Calculated properties

r2SCAN+rVV10 predicts that K<sub>2</sub>MgHf<sub>2</sub>Se<sub>6</sub> (C2/m, no. 12) has a m<sub>e</sub>* of 0.74 m_e.
DFT (r2SCAN) predicts that Fe<sub>3</sub>B<sub>4</sub> (Immm, no. 71) has an absorptive part of the interband relative permittivity at 0.5 eV of 34, an absorptive part of the interband relative permittivity at 0.75 eV of 28, an absorptive part of the interband relative permittivity at 1 eV of 28, an absorptive part of the interband relative permittivity at 1.25 eV of 29, an absorptive part of the interband relative permittivity at 1.5 eV of 25 and an absorptive part of the interband relative permittivity at 2 eV of 18.
r2SCAN+rVV10 gives AgMn2InTe4 (I-42m) an In 5p orbital occupancy per atom of 1.7, a Te 5s orbital occupancy per atom of 1.8, a band center ε_5s − E<sub>VBM</sub> of occupied Te states of -10.76 eV, a Te 5p orbital occupancy per atom of 4.7 and a band center ε_5p − E<sub>VBM</sub> of occupied Te states of -2.21 eV.
DFT (r2SCAN) gives BaCu<sub>6</sub>Te<sub>6</sub>S (P2, no. 3) an elastic stiffness C11 of 84.5 GPa, an elastic stiffness C12 of 38.6 GPa, an elastic stiffness C13 of 41.6 GPa, an elastic stiffness C22 of 83.1 GPa, an elastic stiffness C23 of 39.2 GPa and an elastic stiffness C33 of 83.0 GPa.
r2SCAN+U gives KCu3O(SO4)2Cl (Pnma) a nearest-neighbour S–O distance of 1.46 angstrom, a nearest-neighbour Cu–O distance of 1.92 angstrom, a nearest-neighbour Cu–Cl distance of 2.35 angstrom and a nearest-neighbour K–O distance of 2.78 angstrom.
r2SCAN shifted to the HSE06 gap predicts that Eu<sub>3</sub>CmV<sub>4</sub>O<sub>16</sub> (C222, no. 21) has a refractive index for 589 nm light polarised parallel to the a-axis of 2.16, an index of refraction for b-polarized light (589 nm) of 2.00 and a refractive index at 589 nm for light polarized along c of 2.00.
r2SCAN shifted to the HSE06 gap gives AcScNpO<sub>6</sub> (P-31c, no. 163) a n<sub>⊥c</sub> (λ = 589 nm) of 2.08 and a refractive index at 589 nm for light polarized along c of 1.96.
DFT (r2SCAN) gives YRh<sub>2</sub>Ge (P6<sub>3</sub>/mmc, no. 194) a Drude plasma frequency of 3.02 eV, a Fermi velocity v<sub>F</sub> (rms) of 4.53 ×10⁵ m/s, a product of electrical resistivity ρ and carrier mean free path λ of 27.2 ×10⁻¹⁶ Ω m², a minimum plasma frequency of 1.59 eV, a maximum plasma frequency of 4.71 eV and a ρ × λ (best axis) of 12.3 ×10⁻¹⁶ Ω m².
DFT (r2SCAN) gives LaFeN2 (P3121) a splitting between the top valence band and the next same-spin band of 0.00 eV.
DFT (r2SCAN) gives SrPdCu (Imma, no. 74) a Drude plasma frequency of 3.73 eV, a Fermi velocity v<sub>F</sub> (rms) of 6.45 ×10⁵ m/s, a product of electrical resistivity ρ and carrier mean free path λ of 24.3 ×10⁻¹⁶ Ω m², a minimum plasma frequency of 3.62 eV, a maximum plasma frequency of 3.89 eV and a ρ × λ (best axis) of 23.0 ×10⁻¹⁶ Ω m².
DFT (r2SCAN) gives YScNi<sub>2</sub> (P4/mmm, no. 123) an absorptive part of the interband relative permittivity at 0.5 eV of 18, an absorptive part of the interband relative permittivity at 0.75 eV of 13, an absorptive part of the interband relative permittivity at 1 eV of 17, an absorptive part of the interband relative permittivity at 1.25 eV of 16, an absorptive part of the interband relative permittivity at 1.5 eV of 12 and an absorptive part of the interband relative permittivity at 2 eV of 8.8.
r2SCAN+rVV10 predicts that C<sub>21</sub>H<sub>15</sub>ClO (Cc, no. 9) has a C 2p orbital occupancy per atom of 2.8, a band center ε_2p − E<sub>VBM</sub> of occupied C states of -4.67 eV, a H 1s orbital occupancy per atom of 0.7, a band center ε_1s − E<sub>VBM</sub> of occupied H states of -5.73 eV, an O 2p orbital occupancy per atom of 4.6 and a band center ε_2p − E<sub>VBM</sub> of occupied O states of -2.95 eV.
DFT (r2SCAN) gives MgInGa14 (Amm2) an In quadrupolar coupling constant C<sub>Q</sub> (absolute value) of 49.1 MHz and a highest zero-field quadrupole resonance frequency of the In nuclei of 8.13 MHz.
DFT (r2SCAN) gives BaCa<sub>4</sub>Cu<sub>2</sub>N<sub>4</sub> (P4/ncc, no. 130) a hole effective mass in the ab plane of 7.3 m_e and a hole effective mass along the c axis of 1.3 m_e.
r2SCAN+rVV10 predicts that CaGe<sub>5</sub>Br<sub>12</sub> (C2/m, no. 12) has a hole density-of-states effective mass of 5.1 m_e, a valence-band effective DOS at 300 K of 2.9e+20 per cm³ and an energy separation between the two highest valence bands of 0.00 eV.
DFT (r2SCAN) gives Tl<sub>2</sub>MnScO<sub>6</sub> (P1, no. 1) a net magnetic moment μ of 0.00 μB/atom.